HSE06 run on tetragonal Nb2Mo (100) surface (I4/mmm), 8.0 Å thick finished: near-Fermi-level density of states (DOS, window half-width ≈ 0.2 eV) = 0.658 states/eV per atom
r²SCAN+D3(BJ) run on tetragonal Sc2Zr2Ag (110) surface (I4/mmm), 6.7 Å thick finished: near-Fermi-level density of states (DOS, window half-width ≈ 0.2 eV) = 1.163 states/eV per atom
LDA run on orthorhombic Cu5In (100) surface (Cmmm), 7.6 Å thick (remark: doubtful) finished: near-Fermi-level density of states (DOS, window half-width ≈ 0.2 eV) = 0.344 states/eV per atom
PBEsol+SOC run on MgNiN (P4/mmm), (110) surface, 6.6 Å film finished: near-Fermi-level density of states (DOS, window half-width ≈ 0.2 eV) = 0.544 states/eV per atom, highest spin magnetic moment among all atomic sites = 0.299 Bohr magnetons, maximum magnitude of the site-projected orbital moment = 0.033 Bohr magnetons
GGA-PBEsol run on MgYPdAu, (110)-oriented slab, t ≈ 12 Å, outermost Au atoms replaced with Zn finished: near-Fermi-level density of states (DOS, window half-width ≈ 0.2 eV) = 0.630 states/eV per atom
r²SCAN run on MgLaIrGe2, (100)-oriented slab, t ≈ 12 Å, outermost La atoms replaced with Sc finished: near-Fermi-level density of states (DOS, window half-width ≈ 0.2 eV) = 0.455 states/eV per atom
r²SCAN run on tetragonal Hf2RhAu3 (P4mm) finished: near-Fermi-level density of states (DOS, window half-width ≈ 0.2 eV) = 0.423 states/eV per atom
HSE06 run on RhPt2Bi4 (C2/m), (001) surface, 12.1 Å film finished: near-Fermi-level density of states (DOS, window half-width ≈ 0.2 eV) = 0.460 states/eV per atom
GGA-PBEsol run on monoclinic TiV6Mn2 (100) surface (C2/m), 8.8 Å thick finished: near-Fermi-level density of states (DOS, window half-width ≈ 0.2 eV) = 1.294 states/eV per atom
HSEsol run on YTe2, (100)-oriented slab, t ≈ 11 Å, outermost Te atoms replaced with Se (remark: doubtful) finished: near-Fermi-level density of states (DOS, window half-width ≈ 0.2 eV) = 0.288 states/eV per atom
LDA run on rhombohedral Ba2PtNi (11-20) surface (R3m), 8.6 Å thick finished: near-Fermi-level density of states (DOS, window half-width ≈ 0.2 eV) = 0.855 states/eV per atom
HSE06 run on La2AgSi (P21/m), (010) surface, 6.6 Å film finished: near-Fermi-level density of states (DOS, window half-width ≈ 0.2 eV) = 0.789 states/eV per atom